DFT results

a Mg/GaP (100) stack was studied in r2SCAN with HSE06 band edges (remark: this method failed a lab check: a barrier's change between two contacts on one III–V crystal; this method failed a lab check: a barrier's change between two nitrides or other such compounds on Si or Ge), where its barrier height ΦBn equals 0.84 eV and its barrier height ΦBp equals 1.39 eV. Experimentally, Mg on GaP has a Schottky barrier for electrons of 1.04 eV (300 K, n-type; average where reported values spread).
Within r2SCAN with HSE06 band edges, a LaOs2/AlN (0001) stack (remark: this method failed its lab check) is found to have a barrier height ΦBn of 2.92 eV and a barrier height ΦBp of 2.69 eV.
amorphous Ti0.9Sm0.1O1.19N0.51 on monolayer MoS2 was studied in r2SCAN with hybrid band edges (remark: a learned potential made the glass; this method failed its lab check; 4f levels left out), where its conduction band offset (barrier for electrons) equals 0.571 eV and its valence band offset (barrier for holes) equals 0.584 eV.
a V3B2/6H-SiC (0001) stack was studied in r2SCAN with HSE06 band edges (remark: this method failed its lab check), where its barrier height ΦBn equals 0.69 eV and its barrier height ΦBp equals 2.22 eV.
Within r2SCAN+rVV10 with HSE06 band edges, a film of Pa-3 PdAs2 (110) on I4_1/amd CaCrO4 (101) (remark: this method failed a lab check: a barrier's change between two metals on one substrate) is found to have a barrier height ΦBn of 0.49 eV and a barrier height ΦBp of 3.07 eV.
an YCo5/Si (100) stack was studied in r2SCAN with HSE06 band edges (remark: this method failed its lab check), where its barrier height ΦBn equals 0.43 eV and its barrier height ΦBp equals 0.69 eV.
Within r2SCAN+rVV10 with HSE06 band edges, Cmcm ScGe(001) on R-3 CaSnF6(01-12) (remark: this method failed a lab check: a barrier's change between two metals on one substrate) is found to have a barrier height ΦBn of 0.52 eV and a barrier height ΦBp of 7.45 eV.
Within r2SCAN+rVV10 with HSE06 band edges, LaScO3 (001) with a Nb (110) overlayer is found to have a barrier height ΦBn of 1.81 eV.
the Cu (100)/PdS2 monolayer junction was studied in r2SCAN+rVV10 with HSE06 band edges (remark: this method failed a lab check: a barrier's change between two contacts, against spectra), where its barrier height ΦBn equals 0.53 eV and its barrier height ΦBp equals 1.707 eV.
Pm-3m Ni3Ge(111) on P63/mmc BN(0001) was studied in r2SCAN+rVV10 with HSE06 band edges (remark: this method failed a lab check: a barrier's change between two metals on one substrate), where its barrier height ΦBn equals 2.92 eV and its barrier height ΦBp equals 2.59 eV.
the MoSi2 (110)/HfSe2 monolayer junction was studied in r2SCAN+rVV10 with HSE06 band edges (remark: this method failed a lab check: a barrier's change between two contacts, against spectra), where its barrier height ΦBn equals 0.221 eV and its barrier height ΦBp equals 0.915 eV.
Within r2SCAN+rVV10 with HSE06 band edges, Fm-3m ZrN(100) on P21 HfZrO4(001) [ferroelectric hafnia (100)] (remark: this method failed a lab check: a barrier's change between two metals on one substrate) is found to have a barrier height ΦBn of 1.17 eV and a barrier height ΦBp of 4.55 eV.
Within r2SCAN meta-GGA, (101)-oriented NiSi contact on (111)-oriented silicon, with nitrogen substituted for silicon at the interface (at a coverage of 1.95 × 10¹⁴ atoms cm⁻²) (remark: another sort of site lies lower; an idealized interface; this method failed its lab check) is found to have a Schottky barrier height for electrons of 0.62 eV and a Schottky barrier height to p-type material, φBp of 0.16 eV.
Na2O (111) with an Ir (001) overlayer was studied in r2SCAN+rVV10 with HSE06 band edges, where its barrier height ΦBn equals 2.59 eV.
Within r2SCAN+rVV10 with HSE06 band edges, P6/mmm AlB2(0001) on R-3m Cs2O(0001) (remark: this method failed a lab check: a barrier's change between two metals on one substrate) is found to have a barrier height ΦBn of 1.69 eV and a barrier height ΦBp of 0.57 eV.
MoAl5 on α-Ga2O3(0001) was studied in r2SCAN with HSE06 band edges (remark: this method failed its lab check), where its barrier height ΦBn equals -0.58 eV and its barrier height ΦBp equals 5.20 eV.
a Cd/AlGaSb2 (110) stack was studied in r2SCAN with HSE06 band edges (remark: this method failed a lab check: a barrier's change between two contacts on one III–V crystal; this method failed a lab check: a barrier's change between two nitrides or other such compounds on Si or Ge), where its barrier height ΦBn equals 0.65 eV and its barrier height ΦBp equals 0.20 eV.
Within r2SCAN+rVV10 with HSE06 band edges, a film of I4/mcm Nb5Si3 (110) on P2_12_12_1 BaGeO3 (001) (remark: this method failed a lab check: a barrier's change between two metals on one substrate) is found to have a barrier height ΦBn of 0.23 eV and a barrier height ΦBp of 5.27 eV.
Within r2SCAN+rVV10 with HSE06 band edges, KMgF3 (110) with a Na (110) overlayer is found to have a barrier height ΦBn of 1.99 eV.
a film of Pm-3m RuAl (100) on Cm B4C (010) was studied in r2SCAN+rVV10 with HSE06 band edges (remark: this method failed a lab check: a barrier's change between two metals on one substrate), where its barrier height ΦBn equals 2.36 eV and its barrier height ΦBp equals 1.42 eV.
Within r2SCAN+rVV10 with HSE06 band edges, the Ir (111)/ZrS3 monolayer junction (remark: the sheet didn't stay whole; this method failed a lab check: a barrier's change between two contacts, against spectra) is found to have a barrier height ΦBn of 0.287 eV and a barrier height ΦBp of 1.737 eV.
TaPd2 on GaN(10-10) was studied in r2SCAN with HSE06 band edges (remark: this method failed its lab check), where its barrier height ΦBn equals 0.88 eV and its barrier height ΦBp equals 2.28 eV.
a Nb3Ir/AlP (001) stack was studied in r2SCAN with HSE06 band edges (remark: this method failed its lab check), where its barrier height ΦBn equals 0.49 eV and its barrier height ΦBp equals 1.77 eV.
Within r2SCAN+rVV10 with HSE06 band edges, the Mo (111)/GaTe monolayer junction (remark: the sheet didn't stay whole; this method failed a lab check: a barrier's change between two contacts, against spectra) is found to have a barrier height ΦBn of 1.221 eV and a barrier height ΦBp of 0.902 eV.
Within r2SCAN+rVV10 with HSE06 band edges, KBr (001) with a Rh (111) overlayer is found to have a barrier height ΦBn of 2.24 eV.
AuGa2 on diamond(110) was studied in r2SCAN with HSE06 band edges (remark: this method failed its lab check), where its barrier height ΦBn equals 4.17 eV and its barrier height ΦBp equals 1.13 eV.
a film of P6_3/mmc La (0001) on P-4m2 AlGaAs2 (100) [zincblende (110)] was studied in r2SCAN+rVV10 with HSE06 band edges (remark: this method failed a lab check: a barrier's change between two metals on one substrate), where its barrier height ΦBn equals 0.79 eV and its barrier height ΦBp equals 0.96 eV.
Within r2SCAN+rVV10 with HSE06 band edges, R-3m Bi(01-15) on P4/nmm BaHBr(001) (remark: this method failed a lab check: a barrier's change between two metals on one substrate) is found to have a barrier height ΦBn of 1.97 eV and a barrier height ΦBp of 2.11 eV.
a Hf2Au/GaP (110) stack was studied in r2SCAN with HSE06 band edges (remark: this method failed its lab check), where its barrier height ΦBn equals 1.21 eV and its barrier height ΦBp equals 1.02 eV.
Within r2SCAN+rVV10 with HSE06 band edges, a film of Pm-3m LuPd (110) on P4_12_12 SiO2 (100) (remark: this method failed a lab check: a barrier's change between two metals on one substrate) is found to have a barrier height ΦBn of 2.57 eV and a barrier height ΦBp of 4.98 eV.
Within r2SCAN with HSE06 band edges, a Mg2La/4H-SiC (0001) stack (remark: this method failed its lab check) is found to have a barrier height ΦBn of 1.13 eV and a barrier height ΦBp of 2.00 eV.
a film of P6_3/mmc VP (10-10) on Pn-3m Cu2O (110) was studied in r2SCAN+rVV10 with HSE06 band edges (remark: this method failed a lab check: a barrier's change between two metals on one substrate), where its barrier height ΦBn equals 0.91 eV and its barrier height ΦBp equals 1.04 eV.